Calculated properties

Ba₂CuZn (space group R3m, no. 160) by r2SCAN meta-GGA -> V/N 38.0 Å^3/atom
Ir₃CuAl₄ (space group P4/mmm, no. 123) by r²SCAN+SOC -> V/N 13.3 Å^3/atom